Simulation summary

GaCoO3 (Pm-3m) | PBEsol | calculated density: 6.064 g/cm³ | average nearest-neighbor distance ⟨dNN⟩: 1.973 Å | a: 3.644 Å | average of the 12 shortest interatomic distances from the Ga site: 2.577 Å
GeWO5 (Pmc2_1) | PBEsol | calculated density: 6.516 g/cm³ | average nearest-neighbor distance ⟨dNN⟩: 1.883 Å | a: 3.693 Å | unit-cell parameter b: 7.943 Å | lattice constant c: 5.846 Å | average of the 6 shortest interatomic distances from the Ge site: 1.930 Å
ScGa3O6 (Cm) | PBEsol | calculated density: 5.491 g/cm³ | average nearest-neighbor distance ⟨dNN⟩: 1.922 Å | a: 11.14 Å | unit-cell parameter b: 3.053 Å | lattice constant c: 6.470 Å | β (conventional cell): 105.8 deg
Mo2TiS6 (C2/m) | rev-vdW-DF2 | calculated density: 4.411 g/cm³ | average nearest-neighbor distance ⟨dNN⟩: 2.399 Å | a: 12.98 Å | unit-cell parameter b: 3.236 Å | lattice constant c: 8.267 Å | β (conventional cell): 110.5 deg